Simulation summary

Crystal, Symmetry, Case, Method, Remark, Surface energy [J/m2]
Y4N2S2Se, C2/m, "(010) surface, 5.7 Å film", HISS, doubtful: it includes the strain energy of another functional's geometry, 1.33
MgTi₂C (magnesium titanium carbide), "P6₃/mmc, No. 194", "(112̄0) facet, 7.7 Å slab", AM05, doubtful: it includes the strain energy of another functional's geometry, 2.30
MgCd₂HgTe₄ (magnesium cadmium mercury telluride), "R3m, No. 160", "(112̄0) facet, 4.6 Å slab", DFT-PBEsol, -, 0.23
ScHf4Zn5, P4/mmm, "(101) surface, 9.6 Å film", r2SCAN+SOC, doubtful: it includes the strain energy of another functional's geometry, 2.03
NiCuAl2, P4/mmm, "(110) surface, 4.1 Å film", hybrid DFT (HSE06), doubtful: it includes the strain energy of another functional's geometry, 1.37
intermetallic BaRhIrSn₂ (100) surface, "I4̄m2, No. 119", 6.7 Å slab, DFT (LDA), doubtful: it includes the strain energy of another functional's geometry, 1.20
intermetallic Rh₂Pt (001) surface, "I4/mmm, No. 139", 11.5 Å slab, rev-vdW-DF2, doubtful: it includes the strain energy of another functional's geometry, 2.95
Cu2GeSe2Te, Imm2, "(100) surface, 8.1 Å film", SCAN+rVV10, doubtful: it includes the strain energy of another functional's geometry, 0.47
BaRuP (barium ruthenium phosphide), "P4/nmm, No. 129", "(100) facet, 8.1 Å slab", r2SCAN+rVV10, doubtful: it includes the strain energy of another functional's geometry, 1.15
Cd1 Ge1 Na2 O4 (100) surface, "I4̄, No. 82", 7.7 Å slab, DFT-PBEsol, -, 0.94
HfPdSi (hafnium palladium silicide), "P2₁/m, No. 11", "(010) facet, 7.8 Å slab", mBEEF, doubtful: it includes the strain energy of another functional's geometry, 2.25
intermetallic Fe₂Co₂Al (0001) surface, "R3̄m, No. 166", 12.3 Å slab, TM, doubtful: it includes the strain energy of another functional's geometry, 3.14
CoMoAs₂ (cobalt molybdenum arsenide), "P6₃/mmc, No. 194", "(101̄0) facet, 14.8 Å slab", MACE-MPA-0 (machine-learned potential), -, 1.33
IrPtGe₂ (iridium platinum germanide), "P2₁/m, No. 11", "(001) facet, 18.6 Å slab", PET-OMat-S (machine-learned potential), -, 1.16
YMnFeSi₂ (yttrium manganese iron silicide), "I4̄m2, No. 119", "(100) facet, 5.8 Å slab", hybrid DFT (HSE06), doubtful: it includes the strain energy of another functional's geometry, 1.76
Hf4 P1 Si1 (101) surface, "P4/mcc, No. 124", 6.0 Å slab, hybrid DFT (HSE06), doubtful: it includes the strain energy of another functional's geometry, 2.20